First-principles data

One impact of a neutral 5 eV Cl atom on clean (110) surface of tungsten (impact along the surface normal, target point offset 0.1 Å from the highest W, initial lateral distances 0.10 Å to top W and 1.48 Å to subsurface W (2.1 Å deep), substrate temperature 0 K, at the time of maximum force on the incident particle) was studied in RPBE on r2SCAN geometries (remark: not checked against measurements; one trajectory, not a mean), where its potential energy relative to the slab at rest and the projectile at infinity equals 5.04 eV.

Within PBEsol on r2SCAN geometries, one impact of a neutral 25 eV Ar atom on HfO2(-111) (monoclinic, fluorinated, 18.3 F/nm²) (incident along the normal, aimed at a point 0.1 Å from the middle of the widest gap between the top atoms, on a line that passes 1.73 Å from F 1.0 Å above the top and 1.85 Å from F 0.3 Å above the top, slab at 0 K, at the moment of the greatest force on the projectile) (remark: not checked against measurements; one trajectory, not a mean) is found to have a potential energy relative to the slab at rest and the projectile at infinity of 17.16 eV.

Within RPBE on r2SCAN geometries, one impact of a neutral 6.8 eV Xe atom on clean (111) surface of platinum (θi = 45° from the normal, impact parameters b1 = 1.63 Å and b2 = 1.95 Å (both top-layer Pt), Ts = 0 K, at F_max on the projectile) (remark: not checked against measurements; one trajectory, not a mean) is found to have a potential energy relative to the slab at rest and the projectile at infinity of 3.55 eV.

Within r2SCAN+rVV10 on r2SCAN geometries, one impact of a neutral 15 eV Ar atom on F/Si(100)-(2×1) (two F per dimer, one on each atom) (incident along the normal, aimed at a point 0.1 Å from the highest atom, which is F, on a line that passes 0.11 Å from F 1.5 Å above the top and 0.60 Å from Si at the top, slab at 0 K, at the moment of the greatest force on the projectile) (remark: not checked against measurements; one trajectory, not a mean) is found to have a potential energy relative to the slab at rest and the projectile at infinity of 6.50 eV.